DFT-PBE gives a (110) surface slab of iron rhodium (FeRh) (about 11 Å thick) a calculated electronic band gap of 0.00 eV.

PET-OMat-S (machine-learned potential) predicts that the (111) surface plane of L12 GaFe3 (6.3 Å film) has a surface energy of 1.83 J/m^2.